At the r2SCAN molecular dynamics level, the recoil ejection of O from the surface of surface-fluorinated bixbyite In$_2$O$_3$(111), 3.4 bridging F nm⁻² (initial kinetic energy 7.463 eV on the O atom 0.63 Å beneath the highest atom (O-In bonds to the surface: 3), velocity 50° from the outward normal at a random open azimuth, 1.78 nm² cell, 0 K, one trajectory) shows an oxygen height increase Δh at 9.05 fs of 0.55 Å, an oxygen height increase Δh at 17.58 fs of 1.07 Å, an oxygen height increase Δh at 26.25 fs of 1.54 Å, an oxygen height increase Δh at 38.73 fs of 2.05 Å, an oxygen height increase Δh at 54.97 fs of 2.50 Å and an oxygen height increase Δh at 84.12 fs of 3.02 Å.

According to r2SCAN molecular dynamics, the recoil ejection of O from the surface of fluorinated rutile SnO2(110), with 4.7 terminal F and 4.7 bridging F per nm² (single trajectory, O bonded to 3 Sn atoms of the slab and 2.02 Å lower than the highest atom, given 9.171 eV of kinetic energy along the outward normal, 1.29 nm² supercell, T = 0 K) has an oxygen height increase Δh at 5.19 fs of 0.54 Å, an oxygen height increase Δh at 10.84 fs of 1.07 Å, an oxygen height increase Δh at 16.76 fs of 1.51 Å, an oxygen height increase Δh at 27.05 fs of 2.02 Å, an oxygen height increase Δh at 40.04 fs of 2.52 Å and an oxygen height increase Δh at 54.34 fs of 3.00 Å.

According to r2SCAN molecular dynamics, the recoil ejection of O from the surface of (111)-oriented copper with 1.5 × 10¹⁴ oxygen atoms/cm² added to its bare surface (outermost O atom with 3 O-Cu bonds to the surface, 5.02 eV recoil along the outward surface normal, 0.66 nm² cell, 0 K, single trajectory) (remark: may be off, as the trajectory didn't conserve energy well) has an oxygen height increase Δh at 7.23 fs of 0.53 Å, an oxygen height increase Δh at 16.52 fs of 1.06 Å, an oxygen height increase Δh at 30.03 fs of 1.58 Å, an oxygen height increase Δh at 47.73 fs of 2.06 Å and an oxygen height increase Δh at 71.73 fs of 2.50 Å.